DFT results

At the transition-state theory with Eckart tunneling on ωB97M-V//ωB97X-D3(BJ) level, the bimolecular gas-phase exchange MoO$_{2}$Br$_{2}$ + Si$_{2}$H$_{6}$ → MoH(O)$_{2}$Br + SiH$_{3}$SiH$_{2}$Br (remark: not checked against measurements) shows a common logarithm of the high-pressure limiting rate coefficient in cm³ molecule⁻¹ s⁻¹ at 100 °C of -30.1, a common logarithm of the high-pressure limiting rate coefficient in cm³ molecule⁻¹ s⁻¹ at 200 °C of -26.8, a common logarithm of the high-pressure limiting rate coefficient in cm³ molecule⁻¹ s⁻¹ at 300 °C of -24.6 and a common logarithm of the high-pressure limiting rate coefficient in cm³ molecule⁻¹ s⁻¹ at 400 °C of -23.1.

At the transition-state theory with Eckart tunneling on PW6B95-D3(BJ)//ωB97X-D3(BJ) level, the gas-phase formation of Cu(SiH$_{3}$) and SiH$_{3}$Cl from CuCl and Si$_{2}$H$_{6}$ by silylation (remark: not checked against measurements; overstated, as the saddle lies below the reactants) shows a common logarithm of the high-pressure limiting rate coefficient in cm³ molecule⁻¹ s⁻¹ at 100 °C of -9.9, a common logarithm of the high-pressure limiting rate coefficient in cm³ molecule⁻¹ s⁻¹ at 200 °C of -10.5, a common logarithm of the high-pressure limiting rate coefficient in cm³ molecule⁻¹ s⁻¹ at 300 °C of -10.9 and a common logarithm of the high-pressure limiting rate coefficient in cm³ molecule⁻¹ s⁻¹ at 400 °C of -11.1.

According to transition-state theory with Eckart tunneling on PBE0-D3(BJ)//ωB97X-D3(BJ), BBr$_{3}$ + CH$_{3}$OH → BBr$_{2}$OCH$_{3}$ + HBr (gas-phase protonolysis) (remark: the same calculation in ωB97M-V missed its lab check on rates) has a common logarithm of the high-pressure limiting rate coefficient in cm³ molecule⁻¹ s⁻¹ at 100 °C of -14.8, a common logarithm of the high-pressure limiting rate coefficient in cm³ molecule⁻¹ s⁻¹ at 200 °C of -14.6, a common logarithm of the high-pressure limiting rate coefficient in cm³ molecule⁻¹ s⁻¹ at 300 °C of -14.5 and a common logarithm of the high-pressure limiting rate coefficient in cm³ molecule⁻¹ s⁻¹ at 400 °C of -14.4.

According to transition-state theory with Eckart tunneling on r²SCAN-D4//ωB97X-D3(BJ), the gas-phase protolysis BBr3 + HI → BBr2I + HBr (remark: the same calculation in ωB97M-V missed its lab check on rates) has a common logarithm of the high-pressure limiting rate coefficient in cm³ molecule⁻¹ s⁻¹ at 100 °C of -23.5, a common logarithm of the high-pressure limiting rate coefficient in cm³ molecule⁻¹ s⁻¹ at 200 °C of -21.3, a common logarithm of the high-pressure limiting rate coefficient in cm³ molecule⁻¹ s⁻¹ at 300 °C of -19.8 and a common logarithm of the high-pressure limiting rate coefficient in cm³ molecule⁻¹ s⁻¹ at 400 °C of -18.7.